DFT results

r2SCAN ΔSCF on r2SCAN+rVV10 geometries predicts that an N atom (in H8NSi3; bonded to 3 Si) of reacted trisilylamine (split into H8NSi3 (on O) and H (on Ga)) on amorphous InGaZnO4 with 6.9 OH groups/nm² (adsorbed at an areal density of 0.86/nm²) (remark: not checked against measurements; one small patch, and a learned potential made the glass; the surface is metastable, as it has a lower form; other products may be lower) has a ΔEB(N 1s) relative to N bound to 3 Si in SiH3(NSi2H6)(g) of -1.22 eV, an initial-state component of the N 1s binding energy shift with respect to N coordinated by 3 Si atoms in gaseous SiH3(NSi2H6) of -0.22 eV and a core-hole screening part of the N 1s CLS relative to N coordinated to 3 Si in an isolated SiH3(NSi2H6) molecule of -1.00 eV.
LC-ωPBE-D3(BJ)/SMD//B3LYP-D4 predicts that the aqueous cleavage of the Ge-H bond of GeH3-H by HF2⁻ (3 further explicit waters, etchant at 1 mol/L, direct path with no adduct) (remark: this method missed its lab check; ωB97M-V's barriers for Ge and SiGe are far above those from measured etch rates) has a maximum Gibbs energy rise from the reactants or any minimum to a later transition state at 25 °C of 134.2 kJ/mol and a lg(k/s⁻¹) per bond from Eyring theory at 25 °C and c(etchant) = 1 mol/L of -10.7.
LAK + Boltzmann transport with a constant mean free path gives Nb2AlC MAX phase (relaxed using the r2SCAN functional) (remark: the same calculation in r2SCAN missed its lab check; so anisotropic that a polycrystal's value can lie far from the mean) a Hall carrier concentration nH at 295 K (from the magnitude of the mean RH) of 2.15 ×10²² cm⁻³ and a ratio of Hall mobility to mean free path (in nm) at 295 K of 2.16 cm²/Vs.
B3LYP-D4/C-PCM gives the intermediate in the aqueous cleavage of the Si-Cl bond of Si(OSiH3)(OH)2-Cl (a cluster model of SiO2 with leftover Cl) by water (helped by HF) (3 further explicit waters, etchant at 1 mol/L, associative path; at this point: adduct) a silicon–chlorine separation along the bond to the leaving group of 2.460 Å.
RPBE//rev-vdW-DF2 predicts that the loss of one F atom from adsorbed RuOF3 to the Ru(0001) surface, leaving RuOF2* and F* (remark: this method puts whole depositions too far uphill) has a ΔEr (each adsorbed species calculated separately) of -0.17 eV.
r²SCAN predicts that an O vacancy near the interface of amorphous Al2O3 on amorphous In3GaZn2O8 (2.4 Å into the amorphous In3GaZn2O8 from interface 2, total charge +1, reaction: H in the O vacancy → the vacancy + H on a nearby anion) (remark: one path at one site in one model; may include a change elsewhere in the stack; an end point may not be fully relaxed; only H's modes are counted; not checked against measurements) has a ZPE(TS) − ZPE(initial state), H isotope of -0.073 eV, a ZPE correction to the forward barrier (D) of -0.052 eV, a zero-point vibrational energy correction to the reverse activation barrier, ordinary hydrogen (¹H) of -0.201 eV, a ΔZPE of the reverse barrier with deuterium of -0.142 eV, a zero-point vibrational energy (ZPVE) correction to the energy of reaction, with H of 0.128 eV and a zero-point energy contribution to ΔE of reaction, with deuterium of 0.091 eV.
HSE predicts that a Si atom (bonded to 4 O at 1.59 to 1.63 Å; 3.3 Å from the defect's centre; 1.4 Å into the amorphous SiO2 from the interface) at Ti on Hf's site (charge -1; spin moment 1 μB; at the interface) in a stack of all-amorphous HfO2-on-SiO2 stack (remark: one small model of the interface; includes a wider rearrangement of the stack) has a ground-state intrinsic atomic orbital charge q_IAO of Si of 1.77 e.
HSE06 (relaxed in HSE06) predicts that O-site F in amorphous In-Zn mixed oxide ([In]:[Zn] = 1:5) (O site, first-shell Zn at 1.94, 1.94, 2.03 and 2.14 Å in the undefected cell) (remark: a learned potential made the glass; not checked against measurements; one site in one model) has a transition level (+1/-1) below Ec of -0.77 eV.
optB88-vdW//rev-vdW-DF2 gives the surface reaction NH3_ads → NH2_ads + H_ads on NiSi(111), Ni/Si termination (remark: the same calculation in rev-vdW-DF2 missed its lab check) an activation energy (Ea) relative to the adsorbed reactant state of 0.71 eV and a transition-state level on the energy profile, with the gas-phase reactant as zero of -0.42 eV.
HSE predicts that substitutional N on the O site (N(O)) in α-quartz SiO2 (μ_tot(q = +1) = 2 μB, μ_tot(q = 0) = 1 μB) (remark: such energies were too low in their lab check) has a vertical photoluminescence energy for electron capture at charge +1 of 4.89 eV and a Franck-Condon photoionization energy for hole release from charge +1 of 2.93 eV.
rev-vdW-DF2//r2SCAN+rVV10 predicts that the reaction HfCl4 → HfCl3* + Cl* at a full inhibitor layer of butanoic acid (bound by nPrCOOH → C4H7O* + O* + ½ H2; 4.0 per nm²) on clean W(110) surface (1.48 nm² surface unit cell) (remark: not checked against measurements; the inhibitors move aside, over an unknown barrier) has a ΔE, separated reactants → adsorbed products of -0.67 eV.
LAK on r2SCAN geometries predicts that an O atom (of a hydroxyl; neighbours In at 2.13 Å (which has 6 O), In at 2.25 Å (6 O), In at 2.34 Å (6 O); H at 1.008 Å; 1.01 Å from the defect) at interstitial H (charge +1; as a hydroxyl; nearest metals Zn at 2.2 Å, In at 2.6 Å, In at 2.7 Å, In at 2.8 Å and In at 2.9 Å) in a-In–Ga–Zn–O with cation ratio In:Ga:Zn = 10:1:1 (remark: such values missed their lab check; a learned potential made the glass) has a ¹⁷O NMR quadrupolar coupling parameter C_Q of -4.33 MHz and an electric field gradient asymmetry parameter of 0.59.
r2SCAN+rVV10 predicts that the etch step (*N)3Si(NH2) + HF(g) + HF(g) → (*N)3SiF + HF(g) + NH3(g) (HF replacing NH2, with a second HF as the proton's relay) on a-Si3N4 surface at coverages of 4.3 nm⁻² for NH2 and 4.3 nm⁻² for NH (at the Si atom initially coordinated to four N atoms at 1.72, 1.75, 1.77 and 1.77 Å, breaking the 1.72 Å bond, 1.16 nm² supercell) (remark: one patch of a glass that a learned potential made; one site of one small amorphous model; the surface is metastable, as it has a lower form) has a vacuum-aligned HOMO level of the starting slab of -4.52 eV and a slab LUMO energy vs. vacuum before the reaction step of -0.78 eV.
r2SCAN+rVV10//rev-vdW-DF2 gives the dissociation of SiH3OC(CH3)(CHC(CH3)(O))* into acac* and SiH3* on Si-terminated NiSi2(111) (acac: acetylacetonate) (remark: not checked against measurements; a lower, chelated state may have been missed) a ΔEr (each adsorbed species calculated separately) of -0.08 eV.
PBE0-D3(BJ)//ωB97X-D3(BJ) gives gaseous Co(CO)(NO)(OH2) (name: aqua(carbonyl)(nitrosyl)cobalt) (remark: not checked against measurements; not a one-electron transition, so may not be a spectrum's first strong band) a VDE of the anion (dissociated into weakly bound fragments) of 2.42 eV.
optB88-vdW//rev-vdW-DF2 predicts that the reaction Cu(dmap)2* → Cu(CH3N(CH3)CH2CH(CH2)O)(dmap)* + H* on Al-terminated θ-CuAl2(001) precovered with 21.9 Cu per nm² (1.83 nm² cell, dmap: 1-dimethylamino-2-propoxide) (remark: the same calculation in rev-vdW-DF2 missed its lab check on clean surfaces' barriers; the layer has a lower arrangement that the search missed; the barrier may be far too high, as the path may not begin at the reactant's lowest pose; the surface itself rearranges; the layer rearranges into a lower form than its reference; the layer is metastable; it binds differently on the clean surface) has a TS energy shift, covered minus clean surface, gas-referenced of 0.78 eV.
r²SCAN gives sudburyite (PdSb) (P63/mmc, #194) (relaxed using the r2SCAN functional) a ρ₀λ product along a (constant mean free path approximation) of 10.3 ×10⁻¹⁶ Ω m², a resistivity–mean free path product for transport along c, constant-λ approximation of 10.3 ×10⁻¹⁶ Ω m² and a ratio λ/⟨σ⟩ of mean free path to direction-averaged conductivity (constant λ) of 10.3 ×10⁻¹⁶ Ω m².
B2GP-PLYP-D3(BJ)//ωB97X-D3(BJ) gives the gas-phase dissociative ionization e⁻ + IrCp(CO)(NMe3) → IrCp(NMe3) + CO⁺ + 2 e⁻ (remark: not checked against measurements) a thermochemical onset at 0 K of 17.21 eV.
r2SCAN+rVV10//rev-vdW-DF2 predicts that the surface reaction TiH(NH2)Cl_ads → TiH(NH2)_ads + Cl_ads on TiN(100), N/Ti termination (remark: this method puts whole depositions too far uphill) has a ΔEr (each adsorbed species calculated separately) of 1.03 eV.
HSE06 on r2SCAN geometries gives a Ga atom (bonded to 4 O; to 5 O without the defect; 1.85 Å from the defect) at an O vacancy (charge 0; the missing O was bonded to 1 In and 2 Ga; nearest metals Ga at 1.6 Å, Ga at 1.8 Å, In at 2.2 Å, Ga at 3.2 Å and Ga at 3.5 Å) in amorphous indium gallium oxide with an atomic In:Ga ratio of 1:2 (remark: such values missed their lab check; a learned potential made the glass) a ⁷¹Ga quadrupolar coupling constant C_Q of 26.4 MHz.
r2SCAN+rVV10 predicts that a neutral As atom on Ge's site in biaxially strained (−3.0%) clean Ge(001)-(2×1) (surface cell area 1.20 nm²) (remark: this method missed its lab check) has a ΔE_seg (L9 → L6), <0 favourable of -0.17 eV.
ωB97M-V/SMD//B3LYP-D4 gives the first transition state in the aqueous cleavage of the Si-Si bond of SiF3-SiH3 (a cluster model of silicon) by HF (3 further explicit waters, etchant at 1 mol/L, associative path; at this point: Si-F forms and 2 H transfers) a Si–Si(leaving group) Wiberg bond index of 0.93, an intrinsic atomic orbital partial charge on the central silicon atom of 1.66 e, a leaving-silicon IAO charge of 0.37 e and a Wiberg bond index of the forming Si–F bond of 0.10.
PBE0-D3(BJ)/SMD//B3LYP-D4 gives the cleavage of the Si–N bond of the silicon nitride cluster model Si(NH2)2F-NHSiH3 by HF in aqueous solution (microsolvated by 3 extra waters, 1 mol/L etchant, associative route) (remark: this method missed its lab check; in ωB97M-V/SMD it lies below a neighboring minimum, so is no barrier from that side) a Gibbs free energy of the fourth transition state (H transfer) relative to the separated reactants at 25 °C of -42.4 kJ/mol.
transition-state theory on r2SCAN+rVV10 gives the reaction P(SiH3)3(g) → P(SiH3)2* + SiH3* (dissociative adsorption) at two bonded surface atoms (bare Si and bare Si) on otherwise H-covered Si(110) (1.25 nm² cell) (remark: this method missed its lab check on barriers) a log k (base 10, s⁻¹) referenced to the adsorbed state, T = 400 °C of 12.1, a log k (base 10, s⁻¹) referenced to the adsorbed state, T = 600 °C of 12.2, a log k (base 10, s⁻¹) referenced to the adsorbed state, T = 800 °C of 12.3 and a log k (base 10, s⁻¹) referenced to the adsorbed state, T = 1000 °C of 12.4.